First-principles data

Formula & Space group & Functional & Remark & Calculated band gap [eV] \\
\hline
GaNdSrGeO6 & #4 & HSE06 & 4f levels left out & 4.24 \\